Computed values

DFT-PBEsol gives Ni substituting for Co in Mg2FeCo3 (R-3m) (1 in 12) a lattice constant a of 4.806 Å, a lattice constant c of 11.52 Å, a mean distance from the doped site to its 6 nearest neighbours of 2.419 Å and a change in volume per atom of -0.037 %. DFT (r2SCAN) gives the (100) surface of tetragonal AsCaPPd2 (I4mm) (film thickness 8.4 Å) a mean distance to the nearest neighbour of 2.476 Å, a distance between the film's outermost nuclei of 6.811 Å and a shortest distance between two atoms of 2.301 Å.